First-principles data

Q: What does r²SCAN give for W substituting for Cu at the coincidence interface of Al-terminated θ-CuAl2(001) with TiN(001) (one solute atom per 0.72 nm², matched at 1:4 surface cells, rotated by 0°, TiN strained by 0.3% and 0.3%) (remark: not checked against measurements; an idealized interface, with no sites tried inside the TiN)?
A: The solute segregation energy to the energetically preferred site from a substitutional site in bulk CuAl2 (negative if bound) is -0.90 eV.

Q: What does r²SCAN give for Si substituting for Cu at the coincidence interface of Al-terminated θ-CuAl2(001) with N-terminated WC-type TaN(0001) (one solute atom per 1.08 nm², matched at 3:15 surface cells, rotated by 15°, TaN strained by 0.1% and -3.7%) (remark: not checked against measurements; an idealized interface, with no sites tried inside the TaN)?
A: The solute segregation energy to the energetically preferred site from a substitutional site in bulk CuAl2 (negative if bound) is -0.60 eV.

Task: estimate the r²SCAN result for the Ta_Cu substitutional defect at the (112) symmetric [1-10]-tilt grain boundary in θ-CuAl2 (substituting for Cu 1.9 Å from the boundary plane, one solute atom per 0.83 nm²) (remark: not checked against measurements).
Answer: energy change on moving the solute from a substitutional site in bulk CuAl2 to the segregation site -0.73 eV